DFT results

Scandium at the hafnium position neighboring fluorine at the oxygen position (Sc_Hf–F_O) in hafnium zirconate (space group Pc) (polar orthorhombic phase, Hf and Zr in alternate (001) planes, charge -1, spin 1/2, on the O site with 2 Hf and 1 Zr at a mean 2.11 Å, about C1 symmetry, nucleus: Zr with 7 O at 2.02 to 2.30 Å, 3.52 Å from the atom with the most spin) was studied in DD-PBE0 on HSE06 geometries (remark: not checked against measurements), where its quadrupole coupling eQVzz/h of ⁹¹Zr equals 23.5 MHz.